| Compound | Case | Method | Remark | Result |
|---|---|---|---|---|
| (101) face of alpha-cristobalite SiO2 carrying 4.9 hydroxyls per square nanometre as single silanols | O atom (in C2H8NOSi; bonded to H and Si; accepting an H bond from O, donating an H bond to O) of the adsorbed product of the step O-SiH(NMe2)2* + H2O → O-SiH(NMe2)(OH)* + HNMe2 (earlier: SiH(NMe2)3 binds at O-H and loses NMe2 as HNMe2), surface coverage 0.61 nm⁻² | PBEsol ΔSCF on r2SCAN+rVV10 geometries | its lab check passed, but had no case like this; the product may have lower forms | core-level O 1s binding energy (from the vacuum level of the adsorbate-free surface, calibrated to one measured line) 538.34 eV; core-level O 1s binding-energy shift (relative to the substrate's own line) 0.40 eV |
| clean (001)-oriented C54 TiSi2 surface | O atom (in OH; bonded to H, and to Si and Ti of the surface; donating an H bond to O) of reacted H2O2 (split into OH (on Ti) and OH (on Si and Ti)), surface coverage 0.64 nm⁻² | r2SCAN ΔSCF on r2SCAN+rVV10 geometries | its lab check passed, but had no case like this; the thin slab distorts; the surface is metastable, as it has a lower form; other products may be lower | core-level O 1s binding energy (from the Fermi level, calibrated to one measured line) 532.31 eV |
| TiN(001)/m-ZrO2(010)/TiN(001) (+5.5 O/nm²) | O atom (bonded to 3 Zr at 2.08 to 2.24 Å and 1 La at 2.34 Å; bonded to the added La; 4.6 Å into the monoclinic ZrO2(010) from the electrode's outer plane) at La on Zr's site (2.8 Å into the monoclinic ZrO2(010) from the electrode's outer plane) in a stack | PBEsol ΔSCF on r2SCAN geometries | atoms' shifts narrowly missed their lab check; one small model of the interface; includes a wider rearrangement of the stack; the oxide's binding energies are probably too high | core-level O 1s binding energy (from the Fermi level, calibrated to one measured line) 530.62 eV |
| clean Rh(111) | O atom (bonded to C and Si, and to Rh of the surface; one of 3 alike) of intact adsorbed Si(OEt)4, surface coverage 1.01 nm⁻² | PBEsol ΔSCF on r2SCAN+rVV10 geometries | its lab check passed, but had no case like this; the hole is probably overscreened in this small cell | core-level O 1s binding energy (from the Fermi level, calibrated to one measured line) 532.78 eV |
| (0001) face of wurtzite-structure ZnO after hydroxylation, carrying 5.6 OH bridges per nm² | O atom (in C5H7O2; bonded to C, and to Zn of the surface; one of 2 alike) of reacted acetylacetone (enol) (split into C5H7O2 (on Zn) and H (on O)), surface coverage 0.92 nm⁻² | PBEsol ΔSCF on r2SCAN+rVV10 geometries | the slab has an unscreened polarization field; the slab's own field lowers the top's lines by roughly 0.2 eV against the substrate's; other products may be lower | core-level O 1s binding energy (from the vacuum level of the adsorbate-free surface, calibrated to one measured line) 534.98 eV; core-level O 1s binding-energy shift (relative to the substrate's own line) 1.45 eV |
| hydroxylated monoclinic HfO2(-111), with 2.3 terminal OH and 2.3 bridging OH per nm² | surface O atom (bonded to 3 Hf, and to Hf of the adsorbate; 1.4 Å below the adsorbate-free surface's top heavy atom) beside the adsorbed product of the step O-H* + O-Hf(C5H5)(NMe2)2* → (O)2Hf(C5H5)(NMe2)* + HNMe2 (earlier: HfCp(NMe2)3 binds at O-H and loses NMe2 as HNMe2), coverage 0.76 per nm² | r2SCAN ΔSCF on r2SCAN+rVV10 geometries | its lab check passed, but had no case like this; the product may have lower forms | core-level O 1s binding energy (from the vacuum level of the adsorbate-free surface, calibrated to one measured line) 535.33 eV; core-level O 1s binding-energy shift (relative to the substrate's own line) 0.12 eV; initial-state part of the O 1s shift (relative to the substrate's own line) 0.12 eV; final-state (screening) part of the O 1s shift (relative to the substrate's own line) 0.00 eV |
| non-crystalline InGaZnO4 carrying 6.9 OH per nm² of surface | surface O atom (bonded to Ga, and to Si of the adsorbate; level with the adsorbate-free surface's top heavy atom) beside the adsorbed product of the step O-SiH3* + H2O → O-SiH2(OH)* + H2 (earlier: SiH3(NiPr2) binds at O-H and loses NiPr2 as HNiPr2), surface coverage 0.86 nm⁻² | PBEsol ΔSCF on r2SCAN+rVV10 geometries | its lab check passed, but had no case like this; one small patch, and a learned potential made the glass; the surface is metastable, as it has a lower form; the product may have lower forms | core-level O 1s binding energy (from the vacuum level of the adsorbate-free surface, calibrated to one measured line) 536.06 eV; core-level O 1s binding-energy shift (relative to the substrate's own line) 1.41 eV |
| non-crystalline Al2O3 carrying 7.2 OH per nm² of surface | O atom (bonded to C) of intact adsorbed CoCp(CO)2, surface coverage 0.90 nm⁻² | PBEsol ΔSCF on r2SCAN+rVV10 geometries | its lab check passed, but had no case like this; one small patch, and a learned potential made the glass; the surface is metastable, as it has a lower form | core-level O 1s binding energy (from the vacuum level of the adsorbate-free surface, calibrated to one measured line) 539.11 eV; core-level O 1s binding-energy shift (relative to the substrate's own line) 3.06 eV |
| clean Ru(0001) | O atom (bonded to Ru, and to 2 Ru of the surface; one of 2 alike) of intact adsorbed RuO4, surface coverage 0.99 nm⁻² | r2SCAN ΔSCF on r2SCAN+rVV10 geometries | its lab check passed, but had no case like this; partly dissociated, with a bond stretched by over 18%; at best metastable, as a reacted form is lower | core-level O 1s binding energy (from the Fermi level, calibrated to one measured line) 529.61 eV |
| clean NiSi(010) (Pnma setting, b the shortest axis) | O atom (in C2H3O; bonded to C, and to Si of the surface) of reacted acetic acid (split into C2H3O (on Ni and Si) and OH (on Si)), surface coverage 0.89 nm⁻² | RPBE ΔSCF on r2SCAN+rVV10 geometries | its lab check passed, but had no case like this; the thin slab distorts; the surface is metastable, as it has a lower form; other products may be lower | core-level O 1s binding energy (from the Fermi level, calibrated to one measured line) 531.28 eV |
| clean CoSi2(111) surface with Si–Co–Si trilayer termination | O atom (bonded to O, and to Si of the surface; one of 2 alike) of intact adsorbed O2, surface coverage 0.91 nm⁻² | r2SCAN ΔSCF on r2SCAN+rVV10 geometries | its lab check passed, but had no case like this; at best metastable, as a reacted form is lower; a bond of the surface opens | core-level O 1s binding energy (from the Fermi level, calibrated to one measured line) 530.78 eV |
| gaseous triethoxyphosphine (P(OEt)3) | O atom (bonded to C and P; one of 3 alike), isolated gas-phase molecule | r2SCAN ΔSCF on r2SCAN+rVV10 geometries | - | core-level O 1s binding energy (from the vacuum level, calibrated to one measured line) 537.74 eV; core-level O 1s binding-energy shift (relative to O bonded to 2 H in gaseous H2O) -2.16 eV; initial-state part of the O 1s shift (relative to O bonded to 2 H in gaseous H2O) 0.07 eV; final-state (screening) part of the O 1s shift (relative to O bonded to 2 H in gaseous H2O) -2.23 eV |